## aqueous cleavage of the Si-O bond of Si(C(CH3)3)(OH)2-OSiH3 (a cluster model of a low-k film or a silane's monolayer) by OH⁻, 3 extra explicit H2O, [etchant] = 1 M, associative pathway
ωB97M-V/C-PCM//B3LYP-D4 results
remark: this method missed its lab check; the change with temperature is unreliable
log10 of the Eyring rate per bond in s⁻¹ (80 °C, 1 mol/L of etchant): 2.1

## aqueous cleavage of the Ti-N bond of Ti(NH2)3-NHTi(NH2)3 (a cluster model of a nitrogen-rich nitride of Ti) by HCl, 1 M pre-complexed etchant, +3 explicit H2O, direct reaction, no adduct formed
LC-ωPBE-D3(BJ)/SMD//B3LYP-D4 results
remark: this method missed its lab check; the change with temperature is unreliable; the metal has fewer neighbors than in many solids, so may react far more easily than its film; the metal may hold too few waters; ωB97M-V's barriers on metals are below measured ones; forms with a further bridge, which can be much lower, were left out
log10 of the Eyring rate per bond in s⁻¹ (80 °C, 1 mol/L of preassociated etchant): 4.4

## the aqueous cleavage of the Si-O bond of Si(CH3)3-OSi(OH)3 (a cluster model of a silylated oxide or low-k film) by HF with acetic acid, 3 further explicit waters, etchant at 1 mol/L, its parts already together, associative path
LC-ωPBE-D3(BJ)/SMD//B3LYP-D4 results
remark: this method missed its lab check; the change with temperature is unreliable
log10 of the Eyring rate per bond in s⁻¹ (80 °C, 1 mol/L of preassociated etchant): -2.9

## the aqueous cleavage of the B-N bond of B(OH)2-NHB(NH2)2 (a cluster model of boron nitride) by OH⁻, 3 further explicit waters, etchant at 1 mol/L, associative path
LC-ωPBE-D3(BJ)/SMD//B3LYP-D4 results
remark: this method missed its lab check; the change with temperature is unreliable
log10 of the Eyring rate per bond in s⁻¹ (80 °C, 1 mol/L of etchant): 1.2

## Si-Ge bond breaking by OH⁻(aq) in SiGe modeled as a Si(GeH3)F2-GeH3 cluster, 3 extra explicit H2O, [etchant] = 1 M, associative pathway
LC-ωPBE-D3(BJ)/SMD//B3LYP-D4 results
remark: this method missed its lab check; the change with temperature is unreliable; rough, as its top isn't a saddle; ωB97M-V's barriers for Ge and SiGe are far above those from measured etch rates
log10 of the Eyring rate per bond in s⁻¹ (80 °C, 1 mol/L of etchant): 4.8

## aqueous etch step in which acetic acid breaks the Al-N bond of the AlN model cluster Al(OH)2(H2O)-NHAl(OH)2(H2O), plus 3 explicit H2O, etchant conc. 1 M, route beginning with attachment of the incoming group to the metal
LC-ωPBE-D3(BJ)/SMD//B3LYP-D4 results
remark: this method missed its lab check; the change with temperature is unreliable; the metal has fewer neighbors than in many solids, so may react far more easily than its film; the metal may hold too few waters; ωB97M-V's barriers on metals are below measured ones; forms with a further bridge, which can be much lower, were left out
log10 of the Eyring rate per bond in s⁻¹ (80 °C, 1 mol/L of etchant): 4.5

## the aqueous cleavage of the Si-H bond of Si(OSiH3)3-H (a cluster model of silicon's native oxide) by water (helped by H3PO4), 3 further explicit waters, etchant at 1 mol/L, associative path
LC-ωPBE-D3(BJ)/SMD//B3LYP-D4 results
remark: this method missed its lab check; the change with temperature is unreliable
log10 of the Eyring rate per bond in s⁻¹ (80 °C, 1 mol/L of etchant): -4.9
log10 of the Eyring rate per bond in s⁻¹ (160 °C, 1 mol/L of etchant): -3.6

## splitting of the Si–O linkage of Si(OSiH3)2(NH2)-OSiH3 (a molecular model of silicon oxynitride) by the HF2⁻ anion in aqueous media, 3 extra explicit H2O, [etchant] = 1 M, associative pathway
ωB97M-V/C-PCM//B3LYP-D4 results
remark: this method missed its lab check; the change with temperature is unreliable; probably overstates the barrier, as another protonated group would leave first
log10 of the Eyring rate per bond in s⁻¹ (80 °C, 1 mol/L of etchant): 1.8

## Ge–N bond scission in Ge(OH)3-NH2 (oxidized Ge nitride surface cluster) by aqueous H2O2 with retention of the O–O bond, 3 extra explicit H2O, [etchant] = 1 M, associative pathway
LC-ωPBE-D3(BJ)/SMD//B3LYP-D4 results
remark: this method missed its lab check; the change with temperature is unreliable
log10 of the Eyring rate per bond in s⁻¹ (80 °C, 1 mol/L of etchant): 3.8

## aqueous reaction in which the ClO⁻ anion oxidizes the silicon–germanium bond of the SiGe model cluster SiH2(GeH3)-GeH3, 1 M etchant, +3 explicit H2O, multi-step oxidation
r2SCAN-D4/SMD//B3LYP-D4 results
remark: this method missed its lab check; the change with temperature is unreliable; ωB97M-V's barriers for Ge and SiGe are far above those from measured etch rates
log10 of the Eyring rate per bond in s⁻¹ (80 °C, 1 mol/L of etchant): 4.6

## W-O bond breaking by OH⁻(aq) in WO3 modeled as a WO2(OH)-OWO2OH cluster, 4 extra explicit H2O, [etchant] = 1 M, hydrolysis pathway
ωB97M-V/C-PCM//B3LYP-D4 results
remark: this method missed its lab check; the change with temperature is unreliable; the metal has fewer neighbors than in many solids, so may react far more easily than its film; the metal may hold too few waters; ωB97M-V's barriers on metals are below measured ones; forms with a further bridge, which can be much lower, were left out
log10 of the Eyring rate per bond in s⁻¹ (80 °C, 1 mol/L of etchant): 3.8

## Zr-O bond breaking by HF(aq) plus H3O⁺(aq) in ZrO2 modeled as a ZrF3-OZr(OH)3 cluster, reactants plus 3 explicit H2O, preformed etchant complex conc. 1 M, incoming group attaches to the metal first
r2SCAN-D4/SMD//B3LYP-D4 results
remark: this method missed its lab check; the change with temperature is unreliable; the metal has fewer neighbors than in many solids, so may react far more easily than its film; the metal may hold too few waters; ωB97M-V's barriers on metals are below measured ones; forms with a further bridge, which can be much lower, were left out
log10 of the Eyring rate per bond in s⁻¹ (80 °C, 1 mol/L of preassociated etchant): 4.8

## the aqueous cleavage of the Ge-H bond of Ge(OH)3-H by HF, 3 further explicit waters, etchant at 1 mol/L, associative path
ωB97M-V/C-PCM//B3LYP-D4 results
remark: this method missed its lab check; the change with temperature is unreliable; ωB97M-V's barriers for Ge and SiGe are far above those from measured etch rates
log10 of the Eyring rate per bond in s⁻¹ (80 °C, 1 mol/L of etchant): -5.9

## aqueous cleavage of the Si-Si bond of SiH3-SiH3 (a cluster model of silicon) by HF with HCl, 1 M pre-complexed etchant, +3 explicit H2O, direct reaction, no adduct formed
DLPNO-CCSD(T)/CBS//B3LYP-D4 plus ωB97M-V/SMD solvation results
remark: this method missed its lab check; the change with temperature is unreliable
log10 of the Eyring rate per bond in s⁻¹ (80 °C, 1 mol/L of preassociated etchant): -5.7

## aqueous reaction of HCl with Sn(OH)3-NHSn(OH)3 (a model cluster for the oxidised surface of tin nitride) that breaks the Sn–N bond, reactants plus 3 explicit H2O, preformed etchant complex conc. 1 M, incoming group attaches to the metal first
LC-ωPBE-D3(BJ)/SMD//B3LYP-D4 results
remark: this method missed its lab check; the change with temperature is unreliable; the metal has fewer neighbors than in many solids, so may react far more easily than its film; the metal may hold too few waters; ωB97M-V's barriers on metals are below measured ones; forms with a further bridge, which can be much lower, were left out
log10 of the Eyring rate per bond in s⁻¹ (80 °C, 1 mol/L of preassociated etchant): 4.9

## wet-etch reaction in which aqueous NH2O⁻ breaks the Si-Si bond of silicon modeled as a Si(OH)3-SiH3 cluster, 3 extra explicit H2O, [etchant] = 1 M, associative pathway
PBE0-D3(BJ)/SMD//B3LYP-D4 results
remark: this method missed its lab check; the change with temperature is unreliable; B3LYP-D4 and ωB97M-V disagree, so the saddle may be misplaced
log10 of the Eyring rate per bond in s⁻¹ (80 °C, 1 mol/L of etchant): 4.9